{"formula": "Ga2Rh5Ca2Ge", "sg": "P4/mbm", "xc": "DFT-r2SCAN", "Re(ε) at 633 nm": 2.4, "absorptive part ε_2 of the complex permittivity for 633 nm light": 18}